{"compound": "baddeleyite-type HfO2", "system": "Ti on the Hf site (Ti_Hf), charge -1, spin 1/2, about C1 symmetry, nucleus: Hf with 7 O at 2.04 to 2.29 Å, 3.22 Å from the atom with the most spin", "method": "PBEsol on HSE06 geometries", "remark": "hardly checked against measurements for such a metal; the isotropic part lacks core polarization", "A_iso(¹⁷⁷Hf) [MHz]": 3.54, "axial part (A∥ − A_iso)/2 of the ¹⁷⁷Hf hyperfine tensor [MHz]": 0.16}